Simulation summary

Within DD-r2SCAN, the vacancy–H complex (V(C)–H(i)) in 3C-silicon carbide (most stable geometry for each charge state) (remark: not checked against measurements) is found to have a donor level (0/+1) above Ev of 2.18 eV, a shift per unit pressure of the (+1/0) defect level measured from the valence band edge, ET − EV of 3 meV/GPa and a pressure coefficient of the (+1/0) transition level relative to the conduction band, as depth below the CBM of -4 meV/GPa.
Within r2SCAN, the (42-61) twin boundary in hcp Ru (remark: this method missed its lab check) is found to have a grain boundary energy of 2.023 J/m² and a boundary excess volume Vxs per unit area of 0.30 Å.
the gas-phase dissociation LaCl2(NHMe) → LaCl(NHMe) + Cl was studied in CCSD(T)//ωB97X-D3(BJ) (remark: not checked against measurements), where its bond dissociation energy at 0 K equals 5.35 eV.
Within rev-vdW-DF2, RuF4 adsorbed on the Al-terminated RuAl(100) surface pre-covered by 7.4 C nm⁻² (slab cell with a surface area of 1.07 nm²) (remark: this method missed its lab check on clean surfaces; the surface itself rearranges; the layer rearranges into a lower form than its reference; the layer has a lower arrangement that the search missed; the search may have missed a lower arrangement of the layer) is found to have an adsorption energy E_ads (negative = bound) of -6.97 eV and an E_ads − E_ads(clean surface), positive if weaker of 1.41 eV.
Within a collision-limit estimate on PBE0-D3(BJ), the gas-phase reaction AuCl(NH3) → AuCl + NH3 (remark: not checked against measurements) is found to have a log₁₀ of the upper-bound high-pressure-limit rate coefficient in s⁻¹ at 200 °C of -3.6, a log₁₀ of the upper-bound high-pressure-limit rate coefficient in s⁻¹ at 300 °C of 0.1 and a log₁₀ of the upper-bound high-pressure-limit rate coefficient in s⁻¹ at 400 °C of 2.6.
amorphous In-Ga-Zn oxide (In:Ga:Zn = 3:1:2) was studied in TASK (remark: a learned potential made the glass; not checked against measurements), where its mean conduction-band effective mass equals 0.268 mₑ.
An O atom (bonded to 1 In, 1 Ga and 2 Zn; 3.43 Å from the defect) at an O vacancy holding one H (charge +1; as H on metal; the missing O was bonded to 1 In and 3 Zn; nearest metals Zn at 1.9 Å, Zn at 1.9 Å, Zn at 2.3 Å, In at 2.4 Å and Ga at 3.6 Å) in melt-quenched amorphous InGaZnO4 (quench rate 270 K/ps) was studied in r2SCAN (remark: not checked against measurements; a learned potential made the glass; without the cell's charged background, about 0.2 eV higher per unit of positive charge; with the core hole its sign may differ), where its O 1s XPS binding energy shift (initial-state approximation) referenced to the mean of all O sites in the defect-free film equals 0.91 eV and its initial-state ΔBE(O 1s) vs. the same atom without the defect equals 0.05 eV.
Within ωB97M-V//ωB97X-D3(BJ), gaseous TeI4 (name: tellurium tetraiodide) (remark: not checked against measurements) is found to have an IP_vert of 8.30 eV, an adiabatic ionisation potential (AIP) for forming the rearranged cation of 7.87 eV and an adiabatic electron affinity Eea of 3.63 eV.
Within r2SCAN+rVV10, one Sn atom on suspended single-layer 1H-WSe2 with a vacancy cluster of one W plus three nearest-neighbour Se atoms, cut from the top face (transition-state structure for through-plane migration across the sheet) is found to have an energy required to deform the sheet of 1.91 eV.
Within rev-vdW-DF2, CH adsorbed on Ni-terminated δ-Ni2Si(100) (axes b < a < c) is found to have a total net Bader charge summed over the adsorbate atoms of -1.05 e, a work function change upon adsorption at one adsorbate per 1.05 nm² of -0.10 eV and a highest harmonic wavenumber of the adsorbate of 2979 cm-1.
Within HISS, a complex of hydrogen with silicon-site nitrogen close to where Al2O3 meets (001)-oriented Si (3.5 Å deep in Si, interface 1, top Al2O3/Si(001) interface) (remark: one site in one model; not checked against measurements) is found to have a H binding energy at fixed charge state q = -1 (free-atom reference, positive = bound) of 2.41 eV.
Within ωB97M-V//ωB97X-D3(BJ), the gas-phase electron-impact dissociative ionization e + BH2(AsH3) → BH2⁺ + AsH3 + 2e (remark: not checked against measurements; the neutral has a lower form) is found to have a thermochemical threshold Eth(0 K) of 9.19 eV.
The reaction [C6H5N]H* + MoO2Cl2 → [C6H5N]MoOCl2(OH)* at a full inhibitor layer of aniline (bound by aniline → C6H6N* + ½ H2; 2.0 per nm²), less one molecule per cell, on clean Co(0001) (10 Pa gas pressure, 1.47 nm² cell) was studied in transition-state theory on optB88-vdW//r2SCAN+rVV10 (remark: not checked against measurements; a higher saddle may lie on the way; an upper limit; with estimated vibrations), where its decadic logarithm of the reaction probability per incident molecule at 400 °C equals 0.0.
A surface O atom (bonded to H and 3 Mg, and to O of the adsorbate; donating 2 H bonds to O; 0.2 Å above the adsorbate-free surface's top heavy atom) beside adsorbed atomic O on hydroxylated MgO(111) (13.1 bridging OH/nm²) (coverage 1.09 × 10¹⁴ cm⁻²) was studied in r2SCAN ΔSCF on r2SCAN+rVV10 geometries (remark: at best metastable, as a reacted form is lower; less sure, as electrons probably drifted into a level that the hole pulls down), where its O 1s core-level binding energy (CLBE, from the surface's pre-adsorption vacuum level, aligned to one measured peak) equals 536.55 eV, its O 1s relative binding energy (substrate line set to zero) equals 4.32 eV and its screening component of the substrate-referenced oxygen 1s binding-energy shift equals 0.43 eV.
Within PBE0-D3(BJ)//ωB97X-D3(BJ), BCl3 + Al(C2H5)3 → BCl2CH2CH3 + Al(C2H5)2Cl (gas-phase ligand exchange) (remark: not checked against measurements) is found to have an enthalpy of reaction at 298 K of -124.8 kJ/mol.
Within r2SCAN, nitrogen substituting for oxygen in amorphous indium gallium zinc oxide (In:Ga:Zn = 2:1:1) (charge state 0, bond lengths N–Ga 1.91 and 1.94 Å, N–In 2.08 Å) (remark: a learned potential made the glass) is found to have a QTAIM charge of that N atom of -1.14 e.
Within r2SCAN ΔSCF on HSE06 geometries, a Si atom (bonded to 4 O at 1.62 to 1.63 Å; 5.8 Å into the amorphous SiO2 from the interface) in a stack of SiO2 on Si(001) under 1.5% biaxial tension (remark: atoms' shifts narrowly missed their lab check; one small model of the interface; the frozen core made Si's shifts 12% too large in test molecules; includes this model's interface dipole) is found to have a Si 2p BE shift (reference: mean Si⁰ peak position inside the Si layer) of 4.26 eV.
B(CH3)3 + Si2H6 → BH(CH3)2 + CH3SiH2SiH3 (gas-phase ligand exchange) was studied in transition-state theory with Eckart tunneling on ωB97M-V//ωB97X-D3(BJ) (remark: not checked against measurements), where its log10 P_rxn (per collision, T = 100 °C, high-pressure limit) equals -21.7, its log10 P_rxn (per collision, T = 200 °C, high-pressure limit) equals -18.3, its log10 P_rxn (per collision, T = 300 °C, high-pressure limit) equals -16.1 and its log10 P_rxn (per collision, T = 400 °C, high-pressure limit) equals -14.5.
Within DD-PBE0 on HSE06 geometries, interstitial N in HfZrO4 (HZO) (Pc) (polar orthorhombic phase, Hf and Zr in alternate (001) planes, charge 0, spin 1/2, about C1 symmetry, nucleus: Zr with 7 O at 2.03 to 2.27 Å, 4.58 Å from the atom with the most spin) is found to have a CQ(⁹¹Zr) of 16.1 MHz and a site spin magnetisation (Voronoi-cell integration) of 0.003 electrons.
the decomposition of surface-bound CH2CCHCH to surface-bound CHCHCCH and hydrogen adatom on Rh(111) was studied in rev-vdW-DF2 (remark: not checked against measurements), where its surface reaction energy ΔE, each adsorbate in its own cell equals -0.06 eV.
Within r2SCAN, a near-interface Si dangling bond with one Ge and two Si back-bonds at SiO2-covered Si0.5Ge0.5(001) strained to Si (0.8 Å into the Si0.5Ge0.5 from interface 2, total charge 0, reaction: Si• + HF → Si-F + H) (remark: one path at one site in one model; the released atom ends up bonded, not free; not checked against measurements) is found to have an IS energy referenced to the separated reactants, neutral dangling bond and gas-phase HF of -0.12 eV, a TS energy referenced to the separated reactants, neutral dangling bond and gas-phase HF of 1.10 eV, a final-state energy relative to the isolated neutral dangling bond and gas-phase HF of -0.99 eV and a ΔE_rxn (separated reactants → separated products) of 0.33 eV.
Within DD-RSH-CAM, interstitial N in α-aluminum fluoride (remark: a lower state may be missing; the guest may have taken a host atom's site; the carriers may be the host's own; a charge may not be stable; the host's gap may be too wide; this method missed its lab check) is found to have a transition level (+1/+3) above Ev of 4.84 eV and a transition level (+1/+3) below Ec of 10.67 eV.
Within r2SCAN+rVV10, a neutral P atom on Ge's site in H/Ge(110) (in-plane supercell area 1.36 nm²) (remark: this method missed its lab check) is found to have a segregation energy from the sixth atomic layer to the top atomic layer, negative if favourable of -0.06 eV, a ΔE_seg from layer 6 to layer 2, negative when the atom prefers layer 2 of 0.01 eV, a segregation energy from the 6th to the 3rd atomic layer, negative if favorable of 0.02 eV, a ΔE_seg (L6 → L4), <0 favourable of 0.00 eV and a segregation energy from the sixth atomic layer to the top atomic layer, with that site's H gone to the gas as ½ H2 (negative if favourable) of -1.20 eV.
Within r2SCAN+rVV10//rev-vdW-DF2, splitting of chemisorbed AlF2 into adsorbed AlF and a fluorine adatom on Al-terminated Al3Ta(110) (remark: the same calculation in rev-vdW-DF2 missed its lab check; the top lies below the separated reactants or products) is found to have an ETS − EIS, with the adsorbed reactant as initial state of 0.76 eV.
the reaction Ir(C2H4)2(acac)* + O* → Ir(CH3C(O)CC(CH3)O)(C2H4)2* + OH* on Ir(211) (acac: acetylacetonate) was studied in harmonic transition-state theory on optB88-vdW//rev-vdW-DF2 (remark: the same calculation in rev-vdW-DF2 missed its lab check on barriers), where its log10 of the forward rate constant in s⁻¹ at 200 °C, per site at unit coverages equals -2.9, its log10 of the forward rate constant in s⁻¹ at 300 °C, per site at unit coverages equals -0.1, its log10 of the forward rate constant in s⁻¹ at 400 °C, per site at unit coverages equals 1.9 and its log10(k_rev/s⁻¹) at 300 °C, per site at unit coverages equals -11.7.
Within ωB97M-V//ωB97X-D3(BJ), the gas-phase dissociative ionization e⁻ + InMe2(NSi2H6) → InMe(NSi2H6) + CH3⁺ + 2 e⁻ (remark: not checked against measurements) is found to have a thermochemical threshold Eth(0 K) of 12.48 eV.
Within ωB97M-V//PBE0-D3(BJ), the gas-phase reaction SiH3(NMe2) → SiH4 + MeN=CH2 (remark: not checked against measurements) is found to have a reaction enthalpy at 298 K of 136.7 kJ/mol, a Gibbs free energy of reaction at 298 K and 1 bar of 96 kJ/mol, a Gibbs free energy of reaction at 500 K and 1 bar of 67 kJ/mol and a Gibbs free energy of reaction at 700 K and 1 bar of 40 kJ/mol.
an O vacancy near the interface of monoclinic-phase HfO2(001) on an amorphous SiO2 layer (5.9 Å into the monoclinic HfO2 from interface 1, total charge +2, reaction: H in the O vacancy + H on a nearby anion → the vacancy + H2) was studied in r2SCAN + harmonic transition-state theory (remark: one path at one site in one model; the reactants have a lower arrangement; only H's modes are counted, with one too many at the saddle; no tunnelling; not checked against measurements), where its H/D KIE for the forward step at 125 °C equals 1.6 and its H/D KIE for the forward step at 400 °C equals 1.3.
Within r2SCAN+rVV10, the etch step (*N)2(*NH)Si(OH) + HCl(g) → (*N)2(*NH)SiCl + H2O(g) (HCl replacing OH) on (0001) surface of β-Si3N4 terminated by OH (6.0 nm⁻²) and NH (6.0 nm⁻²) (A_cell = 1.50 nm²) (remark: one edge is a state of the slab's back; the surface is metastable, as it has a lower form) is found to have a calculated gap between the highest occupied and lowest unoccupied levels of the thin slab before reaction, including surface states of 4.63 eV, a calculated band gap of the thin slab at the transition state, including surface states of 4.20 eV and a calculated band gap Eg of the thin slab after reaction (surface states included, any gas-phase product removed) of 4.62 eV.
Within r2SCAN+rVV10, HNCO adsorbed on the bare (111) facet of Cu (coverage 1.14 × 10¹⁴ cm⁻², molecular state) (remark: this method missed its lab check) is found to have an adsorption energy (negative if bound) of -0.45 eV.
Cu substituting for Sc at the Σ11 (113)[1-10] symmetric tilt grain boundary in L12 Al3Sc (0.9 solutes per nm² of boundary) was studied in r2SCAN (remark: not checked against measurements), where its minimum E_seg with respect to an equivalent bulk Al3Sc site (negative if bound) equals -1.12 eV.
Within r2SCAN, an added Hf atom in a-Ta2N (relaxation started from the biggest holes in the network, averaged over sites) (remark: this method missed its lab check; a learned potential made the glass; other atoms move most in some hops; the glass settled further at some sites; single hops understate the barrier to diffusion) is found to have a lowest single-hop migration barrier of 2.46 eV and a saddle-point energy of the lowest-barrier hop relative to bulk Hf of 1.85 eV.